- MgBNi₃ [Pm3̄m, no. 221]: revPBE DOS within ~0.2 eV of E_F 0.770 states/eV per atom
- Sn5C [P3m1]: DFT (LDA) DOS within ~0.2 eV of E_F 0.300 states/eV per atom
- ordered PdGe₀.₅Si₀.₅ [Pmn2₁, no. 31], ε_biax = +0.75% in the (001) plane: DFT-r2SCAN DOS within ~0.2 eV of E_F 0.231 states/eV per atom, strain energy per atom 1.006 meV/atom, mean in-plane stress (negative in compression) 1.499 GPa
- anti-rutile Ti₂N: revPBE DOS within ~0.2 eV of E_F 0.472 states/eV per atom